With optB88-vdW, we obtain for Cu2CdGeS4 (Ama2) a N(E) within ~0.4 eV of E_F of 0.388 states/eV per atom.
With r2SCAN+rVV10, we obtain for LiZrCoPb (P4/nmm) a N(E) within ~0.4 eV of E_F of 0.676 states/eV per atom.
Calculations on ZrRe2Pd9 (P4/mmm) with TASK yield a N(E) within ~0.4 eV of E_F of 0.389 states/eV per atom, a DOS spin polarization near E_F of 72.59 % and a highest spin moment of any atom of 2.792 μ_B.
Calculations on Pt4CoCuAl6 (I4/mmm) (under biaxial strain of +0.5% in the (001) plane) with r2SCAN meta-GGA yield a N(E) within ~0.4 eV of E_F of 0.340 states/eV per atom, a strain energy per atom of 0.248 meV atom⁻¹ and an average of the two in-plane principal stresses (tension taken as positive) of 0.712 GPa.
Calculations on Ba6Zn2GaIn3 (Immm) with DFT (PBEsol) yield a N(E) within ~0.4 eV of E_F of 0.743 states/eV per atom.
Calculations on Ru6Al2GaB6 (C2/m) with DFT (PBEsol) yield a N(E) within ~0.4 eV of E_F of 0.326 states/eV per atom.
Calculations on La3Fe2N6 (I4/mmm) with DFT (PBEsol) yield a N(E) within ~0.4 eV of E_F of 0.525 states/eV per atom, a DOS spin polarization near E_F of -28.05 % and a highest spin moment of any atom of 1.812 μ_B.
Calculations on Sc7Ge2Te2 (Imm2) (+0.75% uniaxial strain along [001]) with DFT (PBEsol) yield a N(E) within ~0.4 eV of E_F of 1.016 states/eV per atom, a strain energy per atom of 0.198 meV atom⁻¹ and a tension-positive uniaxial stress of 0.651 GPa.
Calculations on Y3Co7Au2 (R-3m) with r2SCAN+rVV10 yield a N(E) within ~0.4 eV of E_F of 0.790 states/eV per atom, a DOS spin polarization near E_F of -50.39 % and a highest spin moment of any atom of 1.726 μ_B.
With r2SCAN+SOC, we obtain for TaIrSi (Pnma) a N(E) within ~0.4 eV of E_F of 0.273 states/eV per atom.
With MS-B86bl, we obtain for Ag5PdAl9 (R3) a N(E) within ~0.4 eV of E_F of 0.263 states/eV per atom.
Calculations on AgBiTe2 (R-3m) (initially R-3m) with vdW-DF3-opt2 yield a N(E) within ~0.4 eV of E_F of 0.253 states/eV per atom.